First-principles data

CdZn2O3(010) [Cmc2_1] was studied in r2SCAN, where its ionization potential equals 5.77 eV.